Compound & Space group & Case & Theory & Theoretical band gap [eV] \\
\hline
monoclinic Li2AgAsSeS3 & Cm, monoclinic & +1.2% equibiaxial strain in (100) & hybrid DFT (HSE06) & 2.46 \\
SrHfTeO6 & P312 & - & QSGW & 6.50 \\